PBE run on HfZrSi2O8 (No. 82), V_Zr^{×} defect, 60-atom host supercell finished: total spin magnetic moment of the cell = 4 Bohr magnetons, highest spin moment of any atom = 0.354 Bohr magnetons
rSCAN run on zinc-blende YN, V_Y^{×} defect, 32-atom host supercell finished: total spin magnetic moment of the cell = 3 Bohr magnetons, highest spin moment of any atom = 0.419 Bohr magnetons
LDA run on Li4PbSe2I2 (No. 123), Pb_I^{×} defect (4-fold site), 36-atom host supercell (remark: doubtful) finished: total spin magnetic moment of the cell = 0.001 Bohr magnetons, highest spin moment of any atom = 0.000 Bohr magnetons
r2SCAN+D3(BJ)-ATM run on LaY3O6 (P3m1), Ca substituting for Y (site 1 of 3), 1 in 12 finished: total spin magnetic moment of the cell = 1 Bohr magnetons, highest spin moment of any atom = 0.260 Bohr magnetons
PBEsol run on CuAlCl4 (copper aluminum chloride) (No. 112), V_Cu^{×} defect, 24-atom host supercell finished: total spin magnetic moment of the cell = 1 Bohr magnetons, highest spin moment of any atom = 0.240 Bohr magnetons
PBE run on LiNbO2 (lithium niobium oxide) (No. 63), N_O defect, 25% N-doped, under -1% (11-20) epitaxial strain (remark: doubtful) finished: total spin magnetic moment of the cell = 0.157 Bohr magnetons, highest spin moment of any atom = 0.090 Bohr magnetons
PBE+D3(BJ) run on ordered CsCl0.5Br0.5 (No. 123), S_Br defect, +1.2% (001) epitaxial strain, dopant fraction 1/8 finished: total spin magnetic moment of the cell = 1 Bohr magnetons, highest spin moment of any atom = 0.881 Bohr magnetons
RPBE run on BaSrTi2O6 (P4mm), In substituting for Ti (site 1 of 2), 1 in 8 (remark: doubtful) finished: total spin magnetic moment of the cell = 0.005 Bohr magnetons, highest spin moment of any atom = 0.000 Bohr magnetons